Calculated properties

formula	space group	system	functional	result	experiment
Ga2Al3BAs6	Cm	-	LAK	calculated smallest direct gap 1.082 eV	-
Rb3K2CuAsP	R3m	-	HSE06 hybrid DFT	calculated band gap 1.43 eV	-
Mg2Pb3S3Se2	Imm2	-	HSE06 hybrid DFT	calculated smallest direct gap 1.229 eV	-
InSbSe3	Cmc2_1	-	HSE06+D3	calculated band gap 0.79 eV	InSbSe3 (α, orthorhombic): band gap 1.1 eV
InNbS3	P21/m	-	r2SCAN+D3(BJ)	volume 19.6 Å³/atom	-
Ti2AlC MAX phase	P63/mmc	-	MS-PBEl	volume 14.0 Å³/atom	-
Au2In2C3	R3m	-	DFT (PBEsol)	calculated band gap 0.00 eV	-
Mg3HfTi2Ag6	Cmmm	-1% uniaxial strain along [100]	MS-PBEl	density of states within about 0.4 eV of the Fermi level 0.581 states/eV per atom; spin polarisation near the Fermi level 16.99 %; largest spin moment on one atom 0.987 μB	-
IrTl2AsO8	Cmmm	-	DFT (PBEsol)	calculated band gap 0.00 eV	-
MoSn2	Fddd	-	DFT (PBEsol)	volume 20.4 Å³/atom	-
TiMnAu6	P4/mmm	-	MACE-MPA-0 (machine-learned potential)	bulk modulus 127 GPa	-
SnCl2	Fm-3m	-	rev-vdW-DF2	formation energy -1.14 eV/atom	SnCl2 (Pnma): formation enthalpy -328 kJ/mol (298 K)
Hf3Ta2CrN6	P3m1	-	MACE-MPA-0 (machine-learned potential)	shear modulus (Hill average) 116.3 GPa; Young's modulus (Hill average) 307.7 GPa; elastic constant C11 521.1 GPa; elastic constant C12 219.6 GPa; elastic constant C13 161.7 GPa; elastic constant C33 478.5 GPa	-
CaLaIrPt	Amm2	-	PET-OMat-S (machine-learned potential)	bulk modulus 72 GPa	-
Ir6LiAl5	Cmmm	-	MS-PBEl	density of states within about 0.4 eV of the Fermi level 0.205 states/eV per atom	-
AuAlTi2O6	P4/mmm	-	MACE-MPA-0 (machine-learned potential)	lowest optical phonon at the zone centre (negative if imaginary) -337.3 cm⁻¹	-
Zn3InGaSe6	R3	-	DFT (PBEsol)	electron effective mass 0.11 m_e	-
Au2Mn	I4/mmm	-	r2SCAN meta-GGA	formation energy -0.31 eV/atom	-
Gd4PtHg2Ga	Pmmm	-	DFT (PBEsol)	density of states within about 0.2 eV of the Fermi level 0.863 states/eV per atom; spin polarisation near the Fermi level 0.74 %; largest spin moment on one atom 7.019 μB	-
gittinsite (CaZrSi2O7)	-	-	evGW0@PBEsol	calculated smallest direct gap 7.749 eV	-
La2Sc4Bi2S	Cm	-	HSE12s	calculated band gap 0.00 eV	-
YTiTaO6	P-31c	-	r2SCAN meta-GGA	shear modulus (Hill average) 79.20 GPa; Young's modulus (Hill average) 205.4 GPa; elastic constant C11 330.9 GPa; elastic constant C12 151.6 GPa; elastic constant C13 109.2 GPa	-
C7H8Se	P2_1	-	rVV10	hole mass (harmonic mean over directions) 2.961 m_e	-
A15 trichromium silicide	-	-	HSE03	calculated band gap 0.00 eV	band gap 0 eV (A15, metallic, no gap)